DFT results

## restructured form of adsorbate-free C54-TiSi₂(001) after adsorbing 0.6 N per nm², reaction NH3(g) → N(surface) + 3/2 H2(g), A = 1.57 nm² per surface cell
rev-vdW-DF2//r²SCAN+rVV10 results
remark: not checked against measurements; a rebuilt layer, which a real surface needn't reach
mean reaction energy (from zero up to this coverage): -0.64 eV

## Br-for-NH₂ exchanged AlN(101̄0) at 2.2 per nm², with one NH₂ on each top Al and one H on each top N before the exchange, reaction NH2(surface) + 1/2 Br2(g) → Br(surface) + 1/2 N2(g) + H2(g), A = 0.93 nm² per surface cell
RPBE//r²SCAN+rVV10 results
remark: not checked against measurements
mean reaction energy (from zero up to this coverage): -0.50 eV

## hydroxylated bixbyite Y₂O₃ (111) surface, bridging OH density 3.1 nm⁻², following replacement of 2.1 OH nm⁻² by Br, reaction OH(surface) + HBr(g) → Br(surface) + H2O(g), A = 1.94 nm² per surface cell
HSE06//r²SCAN+rVV10 results
remark: not checked against measurements
mean reaction energy (from zero up to this coverage): -1.01 eV
mean reaction energy (from 1.0 per nm² up to this coverage): -0.80 eV

## initially unpassivated, dimerized germanium (100) in the buckled p(2×2) structure, after adsorbing 7.8 iodine atoms per nm², reaction I(g) → I(surface), A = 1.28 nm² per surface cell
HSE06//r²SCAN+rVV10 results
remark: r2SCAN+rVV10 missed its lab check on metals; a rebuilt layer, which a real surface needn't reach
mean reaction energy (from zero up to this coverage): -2.04 eV